Calculated properties

PBEsol on HSE06 geometries gives the Fe interstitial in zinc-blende SiGe (an ordered alloy, charge +1, spin 3/2, about C3v symmetry, nucleus: Ge with 4 Si at 2.40 to 2.44 Å and 1 Fe at 2.84 Å, 2.84 Å from the atom with the most spin, mean of 3 alike) (remark: the isotropic part lacks core polarization) an isotropic hyperfine coupling A_iso of the ⁷³Ge nucleus of -3.28 MHz and an anisotropic ⁷³Ge hyperfine coupling constant b (A∥ = a + 2b) of 0.29 MHz.